First-principles data

DFT (PBEsol) gives a neutral silicon vacancy (site 9 of 9) in Ge4Si9C [Cm, #8] (28-atom cell, from the pure elements) an E_form of 2.79 eV.

optB86b-vdW predicts that a neutral native selenium interstitial in Sb4SSeTe4 [R3m, #160] (40-atom cell, from the pure elements) (remark: doubtful: it includes the strain energy of another functional's geometry) has an E_form of 1.92 eV.

DFT (PBEsol) predicts that a neutral phosphorus vacancy in ScPd7P2 [I4/mmm, #139] (30-atom cell, from the pure elements) has an E_form of 2.08 eV.

PET-OMat-S (machine-learned potential) predicts that neutral vanadium on the manganese site in V2MoMn [P4/mmm, #123] (32-atom cell, from the pure elements) has an E_form of 0.33 eV.

OFR2 gives a neutral chlorine vacancy (site 1 of 2) in Na2SrSnCl6 [R3, #146] (30-atom cell, from the pure elements) (remark: doubtful: it includes the strain energy of another functional's geometry) an E_form of 3.68 eV.

r2SCAN+SOC gives a neutral native yttrium interstitial in Y3PtAl3Si2 [P-62m, #189] (27-atom cell, from the pure elements) (remark: doubtful: it includes the strain energy of another functional's geometry) an E_form of 6.13 eV.

DFT (PBEsol) predicts that a neutral palladium vacancy (next to 7 Au, 1 In and 4 Pd) in Pd6Au5In [Immm, #71] (36-atom cell, from the pure elements) has an E_form of 1.13 eV.

r2SCAN+D3(BJ)-ATM gives a neutral Se vacancy (site 3 of 4) in Hf3Zr2S6Se4 [P3m1] (45-atom cell, from the pure elements) (remark: doubtful: it includes the strain energy of another functional's geometry) an E_form of 3.29 eV.

DFT (PBEsol) gives a neutral tellurium vacancy in Rb5NaO2Te [P4/mmm, #123] (36-atom cell, from the pure elements) an E_form of 3.24 eV.

DFT (PBEsol) predicts that neutral polonium on the zinc site in ZnPo [F-43m, #216] (32-atom cell, Po-rich) has an E_form of 2.29 eV.

DFT (r2SCAN) predicts that a neutral yttrium vacancy in LaYSbTe [R3m, #160] (28-atom cell, from the pure elements) has an E_form of 2.26 eV.

DFT (r2SCAN) gives a neutral ruthenium vacancy in Ru2GaP [P4/mmm, #123] (32-atom cell, from the pure elements) an E_form of 1.37 eV.